Computed values

At the DFT (r2SCAN) level, an In atom (bonded to 5 O; 3.89 Å from the defect) at an O vacancy (charge +2; the missing O was bonded to 1 In, 1 Ga and 2 Zn; nearest metals Zn at 1.9 Å, Ga at 2.0 Å, In at 2.0 Å, Zn at 2.7 Å and Zn at 3.7 Å) in a-In–Ga–Zn–O with cation ratio In:Ga:Zn = 2:1:1 (remark: not checked against measurements; a learned potential made the glass; includes a lasting rearrangement of the glass; without the cell's charged background, about 0.2 eV higher per unit of positive charge; with the core hole its sign may differ) shows a ΔEB(In 1s, initial state) with respect to the pristine-film In average of 0.11 eV and an initial-state contribution to the In 1s binding energy shift, referenced to the same atom with no defect present of 0.52 eV.
According to DFT (r2SCAN), an In atom (with a share of the trapped electrons; neighbours O at 2.16, 2.18, 2.24, 2.25 and 2.28 Å; nearest metal In at 2.80 Å; 4.8 Å from the defect) at interstitial H (charge -1; as a hydroxyl; nearest metals In at 2.6 Å, In at 2.7 Å, In at 2.8 Å, In at 2.8 Å and Zn at 3.1 Å) in a-In–Ga–Zn–O with cation ratio In:Ga:Zn = 4:2:3 (remark: not checked against measurements; a learned potential made the glass; it may ionize in a larger cell; metals trap two of the electrons, and in HSE06 such forms are almost never as stable as charge +1; includes a lasting rearrangement of the glass; without the cell's charged background, about 0.2 eV higher per unit of positive charge; with the core hole its sign may differ) has a ΔEB(In 1s, initial state) with respect to the pristine-film In average of 0.15 eV and an initial-state contribution to the In 1s binding energy shift, referenced to the same atom with no defect present of 0.06 eV.
According to DFT (r2SCAN), an In atom (bonded to 5 O; 3.97 Å from the defect) at an O vacancy holding one H (charge +1; as H on metal; the missing O was bonded to 3 In; nearest metals In at 2.1 Å, In at 2.3 Å, In at 2.6 Å, In at 2.9 Å and In at 3.3 Å) in a-In–Ga–Zn–O with cation ratio In:Ga:Zn = 5:1:6 (remark: not checked against measurements; a learned potential made the glass; without the cell's charged background, about 0.2 eV higher per unit of positive charge; with the core hole its sign may differ) has a ΔEB(In 1s, initial state) with respect to the pristine-film In average of 0.17 eV and an initial-state contribution to the In 1s binding energy shift, referenced to the same atom with no defect present of 0.12 eV.
At the DFT (r2SCAN) level, an In atom (bonded to 5 O; 3.57 Å from the defect) at an O vacancy holding one H (charge -1; as H on metal; the missing O was bonded to 2 In and 1 Ga; nearest metals Ga at 1.9 Å, In at 2.2 Å, In at 2.5 Å, In at 3.5 Å and In at 3.7 Å) in amorphous In-Ga-Zn oxide (In:Ga:Zn = 3:1:1) (remark: not checked against measurements; a learned potential made the glass; it may ionize in a larger cell; metals trap two of the electrons, and in HSE06 such forms are almost never as stable as charge +1; without the cell's charged background, about 0.2 eV higher per unit of positive charge; with the core hole its sign may differ) shows a ΔEB(In 1s, initial state) with respect to the pristine-film In average of -0.12 eV and an initial-state contribution to the In 1s binding energy shift, referenced to the same atom with no defect present of 0.06 eV.
At the DFT (r2SCAN) level, an In atom (bonded to 5 O; 2.92 Å from the defect) at interstitial H (charge -1; as H on metal; nearest metals In at 1.9 Å, In at 2.0 Å, Ga at 2.6 Å, In at 2.9 Å and Ga at 3.4 Å) in amorphous In-Ga oxide (In:Ga = 1:1) (remark: not checked against measurements; a learned potential made the glass; usually not the lowest form at this charge; includes a lasting rearrangement of the glass; without the cell's charged background, about 0.2 eV higher per unit of positive charge; with the core hole its sign may differ) shows a ΔEB(In 1s, initial state) with respect to the pristine-film In average of 0.09 eV and an initial-state contribution to the In 1s binding energy shift, referenced to the same atom with no defect present of -0.09 eV.
According to DFT (r2SCAN), an In atom (bonded to 6 O; 3.63 Å from the defect) at an O vacancy (charge 0; the missing O was bonded to 3 In; nearest metals In at 1.8 Å, In at 2.3 Å, In at 2.3 Å, In at 3.1 Å and In at 3.6 Å) in a-In–Ga–Zn–O with cation ratio In:Ga:Zn = 10:1:1 (remark: not checked against measurements; a learned potential made the glass; it may ionize in a larger cell; with the core hole its sign may differ) has a ΔEB(In 1s, initial state) with respect to the pristine-film In average of -0.22 eV and an initial-state contribution to the In 1s binding energy shift, referenced to the same atom with no defect present of -0.24 eV.
According to DFT (r2SCAN), an In atom (bonded to 6 O; 3.20 Å from the defect) at interstitial H (charge -1; as a hydroxyl; nearest metals In at 2.5 Å, Zn at 2.6 Å, In at 2.7 Å, In at 2.7 Å and In at 3.0 Å) in a-In–Ga–Zn–O with cation ratio In:Ga:Zn = 4:1:1 (remark: not checked against measurements; a learned potential made the glass; it may ionize in a larger cell; metals trap two of the electrons, and in HSE06 such forms are almost never as stable as charge +1; without the cell's charged background, about 0.2 eV higher per unit of positive charge; with the core hole its sign may differ) has a ΔEB(In 1s, initial state) with respect to the pristine-film In average of -0.13 eV and an initial-state contribution to the In 1s binding energy shift, referenced to the same atom with no defect present of 0.07 eV.
According to DFT (r2SCAN), an In atom (bonded to 6 O; 2.61 Å from the defect) at interstitial H (charge +1; as a hydroxyl; nearest metals Zn at 2.6 Å, In at 2.6 Å, In at 2.8 Å, Zn at 2.8 Å and Ga at 3.0 Å) in a-In–Ga–Zn–O with cation ratio In:Ga:Zn = 1:1:2 (remark: not checked against measurements; a learned potential made the glass; without the cell's charged background, about 0.2 eV higher per unit of positive charge; with the core hole its sign may differ) has a ΔEB(In 1s, initial state) with respect to the pristine-film In average of 0.29 eV and an initial-state contribution to the In 1s binding energy shift, referenced to the same atom with no defect present of -0.03 eV.
At the DFT (r2SCAN) level, an In atom (bonded to 6 O; 3.54 Å from the defect) at interstitial H (charge -1; as H on metal; nearest metals Ga at 1.7 Å, Zn at 1.8 Å, Zn at 2.6 Å, In at 3.0 Å and Ga at 3.1 Å) in amorphous InGaZnO4 (cooled at 270 K/ps) (remark: not checked against measurements; a learned potential made the glass; usually not the lowest form at this charge; without the cell's charged background, about 0.2 eV higher per unit of positive charge; with the core hole its sign may differ) shows a ΔEB(In 1s, initial state) with respect to the pristine-film In average of -0.28 eV and an initial-state contribution to the In 1s binding energy shift, referenced to the same atom with no defect present of -0.03 eV.
According to DFT (r2SCAN), an In atom (bonded to 5 O; 3.58 Å from the defect) at an O vacancy holding one H (charge +1; as H on metal; the missing O was bonded to 1 Ga and 2 Zn; nearest metals Ga at 1.8 Å, Zn at 1.9 Å, Zn at 2.3 Å, Zn at 2.6 Å and Ga at 3.3 Å) in a-In–Ga–Zn–O with cation ratio In:Ga:Zn = 1:3:6 (remark: not checked against measurements; a learned potential made the glass; without the cell's charged background, about 0.2 eV higher per unit of positive charge; with the core hole its sign may differ) has a ΔEB(In 1s, initial state) with respect to the pristine-film In average of 0.28 eV and an initial-state contribution to the In 1s binding energy shift, referenced to the same atom with no defect present of 0.06 eV.
According to DFT (r2SCAN), an In atom (bonded to 5 O; 2.03 Å from the defect) at an O vacancy (charge 0; the missing O was bonded to 4 In; nearest metals In at 2.0 Å, In at 2.1 Å, In at 2.3 Å, In at 2.4 Å and In at 3.5 Å) in In-Zn-O in the amorphous phase (In:Zn at. ratio 5:1) (remark: not checked against measurements; a learned potential made the glass; it may ionize in a larger cell; with the core hole its sign may differ) has a ΔEB(In 1s, initial state) with respect to the pristine-film In average of 0.33 eV and an initial-state contribution to the In 1s binding energy shift, referenced to the same atom with no defect present of 0.27 eV.
According to DFT (r2SCAN), an In atom (bonded to 5 O; 3.94 Å from the defect) at an O vacancy holding two H (charge +2; as one H on metal and a hydroxyl; the missing O was bonded to 1 In and 3 Ga; nearest metals Ga at 1.9 Å, Ga at 2.2 Å, Ga at 2.3 Å, In at 2.5 Å and Ga at 3.6 Å) in In-Ga-O in the amorphous phase (In:Ga at. ratio 1:5) (remark: not checked against measurements; a learned potential made the glass; without the cell's charged background, about 0.2 eV higher per unit of positive charge; with the core hole its sign may differ) has a ΔEB(In 1s, initial state) with respect to the pristine-film In average of -0.01 eV and an initial-state contribution to the In 1s binding energy shift, referenced to the same atom with no defect present of 0.27 eV.